Calculated properties

1. CaScLiS3 (C2/m): GGA-PBEsol bulk modulus K 67 GPa
2. PdPt5Ag2 (Immm): rMS-RPBEl mean density of states in a window of roughly ±0.2 eV centred on EF 0.939 states/eV per atom
3. BaCuGe3 (I4mm): HSE06 hybrid DFT formation energy from the elements -0.35 eV per atom
4. CuIn (P6_3/mmc), +1.5% uniaxial strain along [1-100]: HSE06 hybrid DFT (remark: doubtful: the k-mesh, or the interpolation on it, may be too coarse) cell volume per atom 19.2 Å^3/atom
5. wurtzite BeS: PET-OMAD-S (machine-learned potential) Debye temperature (elastic) 700.4 K
6. Ca2Zn2OSe2F2 (I4/mmm): SevenNet-l3i5 (machine-learned potential) lowest zone-center optical phonon frequency (negative if imaginary) -76.64 cm^-1
7. LiTaIrAl (F-43m), at 12 GPa: DFT-LDA calculated electronic band gap 0.24 eV
8. Pb2GeSe2Te (P3m1): HSE06 hybrid DFT ρ 7.378 g/cm3, ⟨dNN⟩ 2.925 Å, lattice parameter a 4.292 Å, cell length c 10.90 Å, average distance from the Ge site to its 6 nearest neighbors 2.967 Å